Computed values

[r²SCAN+rVV10] fluorinated m-HfO2(-111) with 18.3 F/nm², ligand transfer F* + CF3COOH → CF3COO* + HF, which hands CF3COO to a top Hf atom (originally bonded to 5 F and 3 O), A = 1.31 nm² per surface cell (remark: the starting site has a lower form; the surface is metastable, as it has a lower form): ZPE correction to the adsorption energy before reaction = 0.05 eV
[r²SCAN+rVV10] Si(111), with one H on each top Si atom, etch step (*Si)SiI3 + HI(g) → *SiH + SiI4(g) (HI breaking the last Si-Si back bond; once the site has reacted with 2 HI), 1.15 nm² cell: zero-point energy correction to the adsorption energy prior to reaction = 0.02 eV